DFT results

PbGe2SiO8 in C2, +0.5% uniaxial strain along [100] | GGA-PBE | strain-induced change in total energy: -0.036 meV atom⁻¹ | applied uniaxial stress (σ > 0 for tension): 0.100 GPa